When an In atom (bonded to Cl, and to 2 Si of the surface) of intact adsorbed InCl3 on bare Si(100), with buckled dimers (p(2×2)) (coverage 0.85 per nm²) is calculated with r2SCAN+rVV10 (remark: partly dissociated, with a bond stretched by over 18%; at best metastable, as a reacted form is lower), the In–Cl bond length is 2.34 Å, the d(In–Si_surf) is 2.79 Å and the vertical offset Δz from the highest non-H atom of the pre-adsorption surface is 1.8 Å.